Calculations on Hf$_{3}$SiO$_{8}$ (P$\bar{4}$3m) with r²SCAN yield a ΔH$_{f}$ of -3.56 eV/atom.
With the study of adsorption in HSE06+D4 (starting from r²SCAN+rVV10's structures), we obtain for the (112̄0) face of TmAgTe₂ (P3m1) (remark: at this coverage) an adsorption energy of hydrogen from HSE06 with the D4 dispersion correction of 1.35 eV.
Calculations on the indium gallium sulfide InGaS$_{3}$ (Cmc2$_{1}$) with HSE06+D3 yield an atomic volume of 21.5 Å^3/atom.
With r²SCAN with the RPA's correction, we obtain for intermetallic FeCo$_{5}$ (Cmmm) an average vacancy-set energy with RPA correction of 1.99 eV.
With r²SCAN, we obtain for ordered Hf$_{0.25}$Ti$_{0.75}$N (Cmmm) a bulk modulus B of 285 GPa.
Calculations on the scandium indium niobium fluoride Sc$_{7}$In$_{8}$NbF$_{48}$ (R$\bar{3}$) with PBE0 yield a computed energy gap of 3.01 eV.
Calculations on Zr3Rh4Ga8 (Fm-3m) with r²SCAN yield a D$_{calc}$ of 8.68 g/cm^3, a ΔE vs. competing phases of 39 meV/atom, a cohesive energy per atom of 4.83 eV/atom and a total DOS at the Fermi energy of 0.30 per eV per atom.
Calculations on the (100) surface of PbLa2S4 (I-42d) with r²SCAN+rVV10 (remark: may be polar) yield a surface energy per unit area of 0.92 J/m².
Calculations on the potassium thallium tin oxide K$_{3}$Tl$_{3}$SnO$_{8}$ (R$\bar{3}$m) with HSEsol yield a computed smallest direct gap of 2.54 eV, a computed band gap including spin-orbit coupling of 2.40 eV, a D$_{calc}$ of 6.86 g/cm^3 and a ΔE vs. competing phases of -4 meV/atom.
Calculations on the silver iron molybdenum oxide AgFeMo$_{2}$O$_{8}$ (C2/m) with r²SCAN+rVV10 yield a ΔH$_{f}$ of -1.77 eV/atom.
Calculations on Zn$_{2}$SnSiN$_{4}$ (Pmn2$_{1}$) with HSE06 with spin-orbit coupling where it matters, at 300 K yield a valence-band DOS effective mass m$_{d}$* from HSE06 of 2.54 m_0.
With r²SCAN, we obtain for a neutral missing nitrogen atom in Hf$_{4}$BN$_{2}$ (C2/m) (N-rich) an energy of formation of 4.23 eV.
Calculations on the (201) intermetallic NaCdBi surface (Pnma) with r²SCAN+rVV10 yield a surface energy per unit area of 0.44 J/m².
With an optimally tuned hybrid (PBE-based), we obtain for beta-lithium metagallate an optimally tuned short-range exact-exchange fraction of 30.4 % and a Wannier spread Ω of the orbital used for tuning of 0.94 Å².
Calculations on the (130) surface plane of scandium gallium sulfide Sc$_{6}$GaS$_{4}$ (Cmcm) with GGA-PBEsol yield a work function φ of 3.23 eV.
Calculations on the (101) intermetallic YCoSn surface (Pnma) with RPBE yield an oxygen adsorption energy calculated with the RPBE functional of -1.884 eV.